{"compound": "CsPdTe", "space_group": "C2/m", "system": "(010) surface, 4.6 Å film", "method": "r2SCAN", "E_surf [J/m2]": 0.5}
{"compound": "W₂Mo₂S₅Te₃", "space_group": "Pm", "system": "neutral W_Mo defect (next to 4 S and 2 Te), calculated in a cell of 24 atoms", "method": "LDA", "calculated largest E_g near the Fermi energy [eV]": 0.587, "calculated ε(lowest unoccupied) − ε(highest occupied) [eV]": 0.587}
{"compound": "LaPt₄Si", "space_group": "Cmmm", "method": "LDA", "near-Fermi-level density of states (DOS, window half-width ≈ 0.4 eV) [states/eV per atom]": 0.412}
{"compound": "Rb₂PoBr₆", "space_group": "I4/m", "system": "neutral v_Po defect, calculated in a cell of 36 atoms", "method": "SCAN+rVV10", "net μ_spin per cell [μ_B]": 4, "max. atomic spin moment m_s [μ_B]": 0.521}